| formula | case | method | remark | result |
|---|---|---|---|---|
| α-Al2O3(0001) bearing 15.3 bridging OH per nm² (hydroxylated) | reaction O-SiH2(NHtBu)* + H2O → O-SiH2(OH)* + tBuNH2 (co-reactant's ligand exchange; following O-H* + SiH2(NHtBu)2 → O-SiH2(NHtBu)* + tBuNH2; the grafted Si is bonded to one O of the surface), A_cell = 1.37 nm² | RPBE//r²SCAN+rVV10 | r2SCAN+rVV10 missed its lab check on barriers | barrier height ΔE‡ referenced to the adsorbed reactant state 1.18 eV; energy of the activated complex with the isolated reactants taken as zero 0.92 eV; back-reaction barrier, largest climb from a minimum to a saddle point 1.46 eV |
| hydroxylated wurtzite ZnO(0001), with 5.6 bridging OH per nm² | etch step *Zn + *OH + HF(g) + HF(g) → *Zn-F + HF(g) + H2O(g) (HF turning OH into H2O, with a second HF as the proton's relay), 1.08 nm² cell | rev-vdW-DF2//r²SCAN+rVV10 | not checked against measurements; a higher saddle may lie on the way; the polar slab has an unscreened field; the saddle covers only a later part of the step | forward barrier from the starting geometry of the path 0.17 eV; transition-state energy minus the sum of the isolated reactant energies -2.26 eV; ΔE_overall (maximum of later-state minus earlier-state energy, incl. desorption) 2.06 eV |
| Si(100)-(2×1):I with one I on each dimer atom | etch step (*Si)2(*SiI)SiI → the surface without it + SiI2(g) (SiI2 leaving, with its neighbour's I), 1.18 nm² slab cell | rev-vdW-DF2//r²SCAN+rVV10 | r2SCAN+rVV10 missed its lab check on barriers; for the first to leave a perfect terrace; includes the strain of a crowded layer; the saddle may be that of another motion | activation energy 3.65 eV |
| (101)-oriented alpha-cristobalite SiO2 with a surface concentration of 4.9 NH2/nm2 | reaction N-H* + WF6 → N-WF5* + HF (first ligand exchange), A_cell = 1.63 nm² | HSE06-D3(BJ)//r²SCAN+rVV10 with a ωB97M-V cluster correction | r2SCAN+rVV10 missed its lab check on barriers; the surface is metastable, as it has a lower form | barrier height ΔE‡ referenced to the adsorbed reactant state 0.84 eV; energy of the activated complex with the isolated reactants taken as zero -0.08 eV; reverse barrier, transition-state energy minus that of an intermediate 0.58 eV; effective activation barrier E_eff (maximum height of any state above any preceding state, desorption included) 1.08 eV |
| GaP (110) surface, otherwise clean | reaction PHC(CH3)3* → PH* + H* + CH2C(CH3)2(g) (β-hydride elimination; the group's β H atom goes to a surface P atom that is bonded to its site) at two bonded surface atoms (Ga-PHC(CH3)3 and P-H), in-plane supercell area 1.25 nm² | rev-vdW-DF2//r²SCAN+rVV10 | not checked against measurements | activation energy 2.71 eV; E_a,rev (from adsorbed products) 1.53 eV |
| bare hexagonal La2O3(0001) | etch step CHF3(g) → CHF2 (on 1 La and 1 O) + F (on 3 La), with the surface's La-O formed (CHF3 breaking its C-F bond), A_cell = 1.20 nm² | r²SCAN+rVV10 | not checked against measurements; a lower path may exist | ΔE‡ relative to the adsorbed reactants 2.12 eV; transition-state energy minus the sum of the isolated reactant energies 1.73 eV; activation energy of the reverse reaction 3.77 eV; effective barrier (largest energy rise from an earlier to a later state along the pathway) 2.12 eV |
| (100) surface of β-ZrF4 | ligand transfer F* + Al(C2H5)3 → C2H5* + AlF(C2H5)2, which hands C2H5 to a top Zr atom (originally bonded to 6 F), 1.54 nm² slab cell | ωB97M-V//r²SCAN+rVV10 | r2SCAN+rVV10 missed its lab check on barriers; a higher saddle may lie on the way; a lower path may exist | intrinsic barrier from the adsorbed state 0.06 eV; relative energy of the transition state, with the separated reactants as zero -0.89 eV; reverse activation barrier relative to the adsorbed products 0.99 eV |
| amorphous-phase Si2N2O | reaction Si-O + H2S → Si-SH + H-O of one molecule with one Si-O bond, representative scissile bond of 1.64 Å, attacked Si center bearing 1 O and 3 N, departing O 2-fold coordinated by Si with a bond angle of 114° | rev-vdW-DF2 on r²SCAN+rVV10 geometries | barely checked against measurements; a learned potential made the glass; other bonds change too; probably about 0.2 eV too low, to judge by coupled cluster on molecules; the highest of 2 saddles; includes the molecule's move from another atom, where it may react more easily; the attacked bond doesn't fully break | E_TS − E(lowest state of the molecule beside the bond) 1.92 eV |
| β-Si3N4(0001) terminated with 6.0 NH2 and 6.0 NH groups per nm² | reaction N-H* + Zr(MeCp)2Me(OMe) → N-Zr(MeCp)2(OMe)* + CH4 (first ligand exchange), A_cell = 1.50 nm² | HSE06-D3(BJ)//r²SCAN+rVV10 with a ωB97M-V cluster correction | r2SCAN+rVV10 missed its lab check on barriers | barrier height ΔE‡ referenced to the adsorbed reactant state 1.86 eV; energy of the activated complex with the isolated reactants taken as zero 1.04 eV; activation barrier for the reverse reaction, starting from the adsorbed products 2.40 eV; effective activation barrier E_eff (maximum height of any state above any preceding state, desorption included) 1.86 eV |
| otherwise H-covered Ge(001)-2×1 | reaction SbH3(g) → SbH2* + H* (dissociative adsorption; SbH2 goes to the Sn atom and H to the Ge atom) at the two atoms of one dimer (bare Ge and bare Sn), 2.56 nm² cell | r²SCAN+rVV10 | this method missed its lab check on barriers; one fragment hasn't reached its own site | forward reaction barrier from the adsorbed state 0.47 eV; ΔE‡ measured from the infinitely separated reactants -0.33 eV |
| InP(110) surface, no adsorbates or surface termination groups | reaction N2H4 → NHNH2* + H* (dissociative adsorption), in-plane supercell area 1.47 nm² | ωB97M-V//r²SCAN+rVV10 | r2SCAN+rVV10 missed its lab check on barriers | forward reaction barrier from the adsorbed state 1.77 eV; ΔE‡ measured from the infinitely separated reactants 0.44 eV; reverse reaction barrier 1.09 eV |
| OH-functionalized amorphous InGaZnO4 (6.9 groups/nm²) | reaction O-H* + SnBr4 → O-SnBr3* + HBr (first ligand exchange), A_cell = 1.16 nm² | RPBE//r²SCAN+rVV10 | r2SCAN+rVV10 missed its lab check on barriers; a higher saddle may lie on the way; a lower path may exist; no saddle was found; one patch of a glass that a learned potential made; other bonds change too | barrier height ΔE‡ referenced to the adsorbed reactant state 0.63 eV; effective activation barrier E_eff (maximum height of any state above any preceding state, desorption included) 0.75 eV |
| hydroxylated bixbyite In2O3(111), OH_br density = 3.4 nm⁻² (br = bridging) | reaction O-H* + O-InCl2* → (O)2InCl* + HCl (later ligand exchange; following O-H* + InCl3 → O-InCl2* + HCl; the grafted In is bonded to one O and one OH of the surface), in-plane supercell area 1.78 nm² | ωB97M-V//r²SCAN+rVV10 | r2SCAN+rVV10 missed its lab check on barriers | activation energy 2.37 eV; reverse barrier height with respect to an intermediate 0.17 eV; ΔE‡_overall, largest rise from any state to a subsequent one, desorption step included 2.78 eV |
| otherwise clean Ge(001)-(2×1) surface | reaction CH2* → CH* + H* (decomposition of an adsorbed fragment; the group's H moves to a surface Ge atom that is bonded to its site) bridging neighbouring atoms of two dimers in one row (Ge and Ge), in-plane supercell area 2.56 nm² | rev-vdW-DF2//r²SCAN+rVV10 | r2SCAN+rVV10 missed its lab check on barriers; the surface rearranged as it relaxed | activation energy 2.65 eV |
| (111)-oriented silver with a clean surface | etch step CF4(g) → CF3 (on 1 Ag) + F (on 3 Ag) (CF4 breaking its C-F bond), 1.15 nm² slab cell | r²SCAN+rVV10 | not checked against measurements | intrinsic barrier from the adsorbed state 1.97 eV; relative energy of the transition state, with the separated reactants as zero 1.76 eV; E_a,rev 1.31 eV; overall activation energy, taken as the largest climb from any state to a later one 1.97 eV |
| β-phase Ga2O3(010) surface after hydroxylation, with areal densities of 5.8 nm⁻² for terminal OH and 5.8 nm⁻² for bridging OH | reaction O-SnCl3* + H2O → O-SnCl2(OH)* + HCl (co-reactant's ligand exchange; following O-H* + SnCl4 → O-SnCl3* + HCl; the grafted Sn is bonded to one O and two OH of the surface), in-plane supercell area 1.37 nm² | ωB97M-V//r²SCAN+rVV10 | r2SCAN+rVV10 missed its lab check on barriers; a higher saddle may lie on the way; the barrier may be largely the molecule's release from another site; the products lie above the transition state; the saddle covers only part of the step | forward reaction barrier from the adsorbed state 1.23 eV; ΔE‡ measured from the infinitely separated reactants 0.35 eV; ΔE‡_overall, largest rise from any state to a subsequent one, desorption step included 1.51 eV |